First-principles data

DFT-r2SCAN gives BMg2Ni6 (Fm-3m) a bulk modulus B of 166 GPa. DFT-r2SCAN predicts that CGa2LuMn2 (P4/mmm) has a bulk modulus B of 117 GPa. DFT-r2SCAN gives Nb2MnFe3 (P63/mmc) a bulk modulus B of 164 GPa. r2SCAN+U predicts that GeV3O9 (P4/ncc) has a bulk modulus B of 19 GPa. DFT-r2SCAN gives MnNb2 (I4/mmm) a bulk modulus B of 209 GPa. DFT-r2SCAN predicts that Cu2In2MgS5 (Cm) has a bulk modulus B of 70 GPa. r2SCAN+rVV10 gives Ag2I3Br (P21/m) a bulk modulus B of 21 GPa. DFT-r2SCAN gives As2BaPt2 (I4/mmm) a bulk modulus B of 101 GPa. DFT-r2SCAN gives CrO6Pb3 (Cmc2_1) a bulk modulus B of 46 GPa. DFT-r2SCAN predicts that Ru2Si2Th (I4/mmm) has a bulk modulus B of 175 GPa. DFT-r2SCAN gives Ti5N2 (C2/c) a bulk modulus B of 183 GPa. r2SCAN+U+rVV10 gives Cs6Na2MnW6O24·12H2O (R-3m) a bulk modulus B of 38 GPa. DFT-r2SCAN predicts that Ti2Fe3Pt3 (Pmmm) has a bulk modulus B of 195 GPa. DFT-r2SCAN predicts that γ-CMo (P-6m2) has a bulk modulus B of 364 GPa. DFT-r2SCAN predicts that NiV9O15 (P-1) has a bulk modulus B of 230 GPa. DFT-r2SCAN gives cation-ordered orthorhombic N2TiZn a bulk modulus B of 171 GPa. DFT-r2SCAN predicts that Er6MnTe2 (P-62m) has a bulk modulus B of 59 GPa. r2SCAN+rVV10 predicts that Nb3Tc2 (P4/mmm) has a bulk modulus B of 238 GPa. DFT-r2SCAN predicts that EuGeZn (P6_3/mmc) has a bulk modulus B of 56 GPa. DFT-r2SCAN predicts that Fe5Ge (P4/mmm) has a bulk modulus B of 155 GPa. r2SCAN+rVV10 predicts that SrGa2Te4 (Cccm) has a bulk modulus B of 28 GPa. DFT-r2SCAN predicts that AsMgNa (P4/nmm) has a bulk modulus B of 37 GPa. DFT-PBEsol predicts that Co2KSe2 (I4/mmm) has a bulk modulus B of 49 GPa. DFT-r2SCAN predicts that La2Rh7 (R-3m) has a bulk modulus B of 165 GPa.